Computed values

| Crystal | System | Method | Remark | Thermochemical threshold Eth(0 K) [eV] |
|---|---|---|---|---|
| gas-phase dissociative electron attachment e⁻ + BMe2(PH3) → BMe(PH3) + CH3⁻ | - | r²SCAN-D4//ωB97X-D3(BJ) | not checked against measurements; a ground state's spin is unsure | 3.73 |
| gas-phase dissociative ionization e⁻ + PH2(NEt2) → PH2⁺ + NEt2 + 2 e⁻ | - | ωB97M-V//ωB97X-D3(BJ) | not checked against measurements | 12.45 |
| dissociative ionization of gas-phase PtCl3 by electron impact to give PtCl2⁺ + Cl + 2e⁻ | - | ωB97M-V//ωB97X-D3(BJ) | not checked against measurements | 12.39 |
| gas-phase ion-pair formation e⁻ + GaMe(NHMe) → Ga(NHMe)⁺ + CH3⁻ + e⁻ | - | PBE0-D3(BJ)//ωB97X-D3(BJ) | not checked against measurements | 8.98 |
| the gas-phase dissociative electron attachment e⁻ + Nb(SH)5 → Nb(SH)4 + SH⁻ | - | r²SCAN-D4//ωB97X-D3(BJ) | not checked against measurements | -0.15 |
| electron-induced loss of a singly charged chlorine cation from gas-phase CoCl2Br leaving neutral CoClBr and 2 free electrons | - | CCSD(T)//ωB97X-D3(BJ) | not checked against measurements; a large triples correction | 14.77 |
| ionizing collision of an electron with a free NbO molecule yielding Nb + O⁺ + 2e | - | ωB97M-V//ωB97X-D3(BJ) | not checked against measurements | 21.16 |
| electron-induced loss of a singly charged hydrogen cation from gas-phase IrH2Cl2 leaving neutral IrHCl2 and 2 free electrons | - | B2GP-PLYP-D3(BJ)//ωB97X-D3(BJ) | not checked against measurements | 16.29 |
| the gas-phase dissociative ionization e⁻ + Ti(MeCp)I3 → TiI3 + MeCp⁺ + 2 e⁻ | - | B2GP-PLYP-D3(BJ)//ωB97X-D3(BJ) | not checked against measurements; the double hybrid and the other functionals disagree; a ground state's spin is unsure | 11.83 |
| the gas-phase dissociative electron attachment e⁻ + FeH(CO)4 → Fe(CO)4⁻ + H | - | B2GP-PLYP-D3(BJ)//ωB97X-D3(BJ) | not checked against measurements; spin-contaminated | 1.01 |
| the gas-phase dissociative ionization e⁻ + NbO2F → NbOF + O⁺ + 2 e⁻ | - | PBE0-D3(BJ)//ωB97X-D3(BJ) | not checked against measurements | 20.41 |
| gas-phase ion-pair formation e⁻ + Ga(Me-amd) → Ga⁺ + Me-amd⁻ + e⁻ | Me-amd: N,N'-dimethylacetamidinato | CCSD(T)//ωB97X-D3(BJ) | not checked against measurements | 7.93 |
| FeH2⁻ formation from gaseous FeH2(CO) by electron-induced dipolar dissociation with loss of CO⁺ | - | ωB97M-V//ωB97X-D3(BJ) | not checked against measurements; a ground state's spin is unsure | 13.49 |
| dissociative electron capture by SnH yielding Sn⁻ + H in the gas phase | - | ωB97M-V//ωB97X-D3(BJ) | not checked against measurements | 1.44 |
| gas-phase DEA process e⁻ + Mg(SH) → Mg + SH⁻ | - | CCSD(T)//ωB97X-D3(BJ) | not checked against measurements | -0.28 |
| gas-phase dissociative ionization e⁻ + GaCl3(PMe3) → GaCl3 + PMe3⁺ + 2 e⁻ | - | B2GP-PLYP-D3(BJ)//ωB97X-D3(BJ) | not checked against measurements | 9.35 |